Calculated properties

Calculations on ErCuSb2 (P4/nmm) with r2SCAN meta-GGA yield an E$_{form}$ of -0.65 eV per atom.
With r2SCAN meta-GGA, we obtain for the potassium zinc oxide K$_{2}$Zn$_{2}$O$_{3}$ (P2$_{1}$/c, No. 14) a density of 4.12 g cm⁻³, an energy relative to competing phases of 1 meV/atom and a cohesive energy of the solid of 3.43 eV per atom.
With r2SCAN meta-GGA, we obtain for LiIn(CO$_{3}$)$_{2}$ (R-3, No. 148) a density of 4.04 g cm⁻³, an energy relative to competing phases of -70 meV/atom and a cohesive energy of the solid of 5.36 eV per atom.
Calculations on a solid solution of 50% Si in Ge grown at 820 °C and containing 10^19.5 Ga dopant atoms per cm³ with our DFT code (r²SCAN) yield a log₁₀(p/cm⁻³) of 19.50 and a thermodynamic supersaturation of -0.494 eV.
Calculations on the barium copper nickel nitride Ba$_{2}$CuNiN$_{2}$ (P2$_{1}$/c, No. 14) with r2SCAN meta-GGA yield a volume per atom of 20.7 Å³ per atom.
With r2SCAN meta-GGA, we obtain for the palladium boride Pd$_{9}$B (Cm, No. 8) (remark: the magnetic order is undecided) a highest magnetic moment on any atom of 0.25 Bohr magnetons, a volume magnetization μ$_{0M}$ of 0.09 T, a spin polarization ratio at the Fermi energy (absolute value) of 52 % and a min(E$_{non}$-FM) − E$_{FM}$ of 3 meV per magnetic atom.
Calculations on a 40 µm, 2×10¹⁵ cm⁻³ doped 3C-GaN drift region with VASP (PBE) yield a breakdown voltage of 1930 V, a log₁₀ of the tunnelling current density J$_{t}$ at the breakdown voltage of -6.47 A/cm², an electron drift velocity v$_{d}$ at breakdown of 1.31 10⁷ cm/s and an E$_{th}$,h of 2.93 eV.
Calculations on Ti$_{4}$GeN$_{3}$ (P6$_{3}$/mmc, No. 194) with r2SCAN meta-GGA yield a net spin moment of 0.00 μ_B/atom.
With PET-MAD, harmonic (on a structure that the potential relaxed and DFT didn't), we obtain for Sr3O(OH)4 (R-3m) a lowest Γ-point optical phonon frequency from a machine-learned potential (negative if imaginary) of 25 cm-1, an ω$_{max}$(Γ) (MLIP, no LO-TO splitting) of 3830 cm-1, a MLIP-predicted frequency of the softest cell-doubling mode (negative for an unstable mode) of 15 cm-1, a largest imaginary phonon frequency from a machine-learning potential (given as negative, 0 if none) of 0 cm-1, a maximum phonon frequency (machine-learning potential) of 3840 cm-1 and a mean phonon frequency ⟨ω⟩ (MLIP) of 677 cm-1.
Calculations on a 10-µm-thick 3C-SiC drift layer with a doping concentration of 4 × 10¹⁶ cm⁻³ with VASP (mBJ) yield a breakdown voltage of 216 V and an E$_{th}$,h of 3.68 eV.
With PET-MAD corrected by r²SCAN, by classical dynamics, we obtain for Li3ZnGaS4 (Pc) (element: Li, temperature: 600, vacancies: 2) a log10 of the Li tracer diffusion coefficient (or its upper bound) at 600 K with 2% Li vacancies, from MD with a DFT-corrected potential of -5.46 cm²/s, a base-10 logarithm of the partial ionic conductivity of lithium at 600 K with 2% of Li sites unoccupied (value or upper bound) of -0.41 log₁₀ of S/cm and an Arrhenius barrier E$_{act}$ for Li diffusion at a vacancy fraction of 2% on Li sites, by MD with a DFT-corrected force field of 0.29 eV.
With r2SCAN meta-GGA, we obtain for thallous phosphate (P6$_{3}$, No. 173) a calculated E$_{gap}$ of 2.97 eV.
Calculations on In$_{4}$As$_{3}$Sb at a strain of −1.5% with VASP (HSE06, coarse mesh) yield a log10(direct Auger coefficient C$_{n}$) of -25.52 cm⁶/s, a log10 of the direct Auger recombination coefficient for holes of -25.81 cm⁶/s and an energy offset of the lowest satellite valley (X or L) of 0.911 eV.
Calculations on the potassium aluminum titanium oxide KAl$_{3}$Ti$_{2}$O$_{9}$ (P-3, No. 147) with r2SCAN meta-GGA yield a volume per atom of 10.5 Å³ per atom.
Calculations on KBBr$_{4}$ (P4/nbm, No. 125) with r2SCAN meta-GGA yield a volume per atom of 31.9 Å³ per atom.
Calculations on Tl$_{2}$Ge$_{2}$SiO$_{5}$ (C2, No. 5) with HSE06 hybrid DFT yield a calculated direct gap E$_{g}$^dir of 2.31 eV, a density of 5.61 g cm⁻³ and an energy relative to competing phases of 125 meV/atom.
With DFT (PBE), we obtain for a surface of HO–Si–Si(O)–F dimers strained by +0.5% a strain plus steric repulsion energy of 0.90 eV per dimer.
With r2SCAN meta-GGA, we obtain for the Ir-Ga compound Ir$_{3}$Ga (Pm-3m, No. 221) an E$_{form}$ of -0.05 eV per atom.
Calculations on ordered TlGa$_{0.5}$Al$_{0.5}$Te$_{2}$ (I-42m, No. 121) with r²SCAN+rVV10 yield a net spin moment of 0.00 μ_B/atom.
Calculations on the silver zinc aluminum selenide AgZn$_{2}$AlSe$_{4}$ (I-42m, No. 121) with HSE06 hybrid DFT yield a calculated direct gap E$_{g}$^dir of 2.26 eV.
With r2SCAN meta-GGA, we obtain for the strontium gallium oxide SrGa$_{4}$O$_{7}$ (C2/c, No. 15) an E$_{form}$ of -2.30 eV per atom.
Calculations on the (110) surface of Tl2AlSe2Br (I-4m2) with band alignment in G0W0 (on r²SCAN's bands) yield a quasiparticle ionisation energy (IE) from G_0W_0 of 6.18 eV and an EA (G0W0, most stable surface) of 3.89 eV.
With DD-RSH-CAM with spin-orbit coupling, we obtain for Rb$_{2}$P$_{2}$S$_{6}$ (Immm, No. 71) a calculated E$_{gap}$ of 3.83 eV.
With our DFT code (rVV10), we obtain for CF2I2 a lattice energy of 80.3 kJ/mol and a molar volume V/n of 74.1 cm³/mol.